Q: What does r2SCAN with HSE06 band edges give for a C$_{O}$ center in Tm$_{6}$UO$_{12}$ in R$\bar{3}$ (frac. coords [0.03, 0.2, 0.89], Wyckoff symbol 18f) (remark: further charges may be stable)?
A: The zero phonon line (hole capture at charge +3) is 1.87 eV, the relaxation energy (hole capture at charge +3) is 0.87 eV, the mean phonon energy (hole capture at charge +3) is 90 meV, the lower bound on the Huang Rhys factor (hole capture at charge +3) is 9.7, the classical barrier to nonradiative capture (hole capture at charge +3) is 0.29 eV and the emission peak if radiative (hole capture at charge +3) is 1.01 eV.

Task: estimate the r2SCAN with HSE06 band edges result for a W$_{Sb}$ center in double perovskite Ca$_{2}$ScSbO$_{6}$ (remark: further charges may be stable).
Answer: zero phonon line (hole capture at charge 0) 4.33 eV

Q: What does HSE06 give for a Sb$_{Ga}$ center in zincblende gallium monoarsenide?
A: The zero phonon line (hole capture at charge +1) is 0.76 eV, the relaxation energy (hole capture at charge +1) is 0.27 eV, the mean phonon energy (hole capture at charge +1) is 24 meV, the lower bound on the Huang Rhys factor (hole capture at charge +1) is 11.2, the classical barrier to nonradiative capture (hole capture at charge +1) is 0.22 eV and the emission peak if radiative (hole capture at charge +1) is 0.49 eV.

Task: estimate the r2SCAN with HSE06 band edges result for interstitial O in ferroelectric LiNbO3 in R3c (remark: further charges may be stable).
Answer: zero phonon line (hole capture at charge -2) 2.52 eV, relaxation energy (hole capture at charge -2) 1.13 eV, emission peak if radiative (hole capture at charge -2) 1.39 eV and emission width at 300 K (hole capture at charge -2) 0.64 eV

Task: estimate the r2SCAN with HSE06 band edges result for a Zn$_{i}$ center in Zn$_{3}$BeS$_{4}$ in I$\bar{4}$2m (remark: further charges may be stable).
Answer: zero phonon line (hole capture at charge 0) 2.66 eV, relaxation energy (hole capture at charge 0) 0.63 eV, mean phonon energy (hole capture at charge 0) 38 meV, emission peak if radiative (hole capture at charge 0) 2.03 eV and emission width at 300 K (hole capture at charge 0) 0.46 eV

Task: estimate the r2SCAN+rVV10 with HSE06 band edges result for a Cd$_{i}$ center in MgCd$_{3}$Te$_{4}$ in I$\bar{4}$2m (remark: further charges may be stable).
Answer: zero phonon line (hole capture at charge 0) 1.46 eV, relaxation energy (hole capture at charge 0) 0.23 eV, mean phonon energy (hole capture at charge 0) 17 meV, emission peak if radiative (hole capture at charge 0) 1.23 eV and emission width at 300 K (hole capture at charge 0) 0.26 eV

Task: estimate the r2SCAN+rVV10 with HSE06 band edges result for an Ag$_{i}$ center in CsAgO in I4/mmm.
Answer: zero phonon line (electron capture at charge +1) 2.01 eV, relaxation energy (electron capture at charge +1) 0.31 eV, mean phonon energy (electron capture at charge +1) 30 meV, emission peak if radiative (electron capture at charge +1) 1.70 eV and emission width at 300 K (electron capture at charge +1) 0.32 eV

Task: estimate the r2SCAN with HSE06 band edges result for an O$_{i}$ center in M'-type yttrium orthotantalate.
Answer: zero phonon line (hole capture at charge -1) 2.86 eV

Task: estimate the HSE06 result for a Ni$_{Ge}$ center in zincblende GeSi (remark: further charges may be stable).
Answer: zero phonon line (electron capture at charge 0) 0.63 eV, relaxation energy (electron capture at charge 0) 0.19 eV, mean phonon energy (electron capture at charge 0) 31 meV, emission peak if radiative (electron capture at charge 0) 0.43 eV and emission width at 300 K (electron capture at charge 0) 0.25 eV

Task: estimate the r2SCAN with HSE06 band edges result for a vanadium dopant on a Zr site in barium zirconium oxide (BaZrO$_{3}$) in R$\bar{3}$c.
Answer: zero phonon line (hole capture at charge 0) 2.56 eV, relaxation energy (hole capture at charge 0) 0.94 eV, mean phonon energy (hole capture at charge 0) 70 meV, lower bound on the Huang Rhys factor (hole capture at charge 0) 13.5, classical barrier to nonradiative capture (hole capture at charge 0) 0.70 eV and emission peak if radiative (hole capture at charge 0) 1.62 eV

Task: estimate the r2SCAN+rVV10 with HSE06 band edges result for a V$_{N}$ center in hexagonal antiperovskite Ba$_{3}$SbN (remark: further charges may be stable).
Answer: zero phonon line (electron capture at charge +3) 1.13 eV, relaxation energy (electron capture at charge +3) 0.41 eV, mean phonon energy (electron capture at charge +3) 23 meV, lower bound on the Huang Rhys factor (electron capture at charge +3) 17.7, classical barrier to nonradiative capture (electron capture at charge +3) 0.32 eV and emission peak if radiative (electron capture at charge +3) 0.72 eV

Q: What does r2SCAN with HSE06 band edges give for a Hf$_{Sc}$ center in KSc$_{2}$F$_{7}$ in Cmmm (remark: further charges may be stable)?
A: The zero phonon line (hole capture at charge 0) is 6.82 eV, the relaxation energy (hole capture at charge 0) is 1.48 eV, the mean phonon energy (hole capture at charge 0) is 65 meV, the lower bound on the Huang Rhys factor (hole capture at charge 0) is 22.6, the classical barrier to nonradiative capture (hole capture at charge 0) is 4.81 eV and the emission peak if radiative (hole capture at charge 0) is 5.34 eV.